Calculated properties

Within DFT-r2SCAN, CuAl3O6 in P-3m1 is found to have a theoretical density of 4.34 g/cc, a decomposition energy ΔEd (compound minus competing phases) of 99 meV per atom and a cohesive energy Ec of 5.71 eV/atom.
Within DFT-r2SCAN, LiNbO3-type FeScO3 is found to have a theoretical density of 4.57 g/cc, a decomposition energy ΔEd (compound minus competing phases) of 37 meV per atom and a cohesive energy Ec of 6.18 eV/atom.